Q: What does vdW-DF give for MoPt3 in Pmmm, orthorhombic?
A: The energy of formation is -0.2 eV/atom.

Task: estimate the DFT-PBEsol result for MoCu2Co in Cmcm, orthorhombic.
Answer: energy of formation 0.2 eV/atom

Q: What does hybrid DFT (HSE06) give for CaPt2ZnGe in P4/nmm, tetragonal (remark: without LO-TO splitting)?
A: The top optical phonon is 254 cm-1.

Q: What does r2SCAN+rVV10 give for PtZrVTe6 in Cm, monoclinic (remark: doubtful)?
A: The density is 7.193 g/cm³, the lattice constant a is 14.52 Å, the lattice constant b is 3.920 Å, the lattice constant c is 9.570 Å and the β of the conventional cell is 110.8 °.

Q: What does HSE06+D3(BJ) give for C4H4I2HgN2 in C2/c, monoclinic (remark: doubtful: it includes the strain energy of another functional's geometry)?
A: The energy of formation is -0.1 eV/atom.

Task: estimate the DFT-PBEsol result for Sc2HfNiCu2Al3 in Amm2, orthorhombic.
Answer: density of states within about 0.2 eV of the Fermi level 0.574 states/eV per atom

Task: estimate the r2SCAN+D3(BJ) result for C6H4Te4 in P21/c, monoclinic.
Answer: volume 18 Å³/atom

Task: estimate the DFT (r2SCAN) result for Mn5CuGe2 in Amm2, orthorhombic (-3% uniaxial strain along [010]).
Answer: net moment 2.1 μB/atom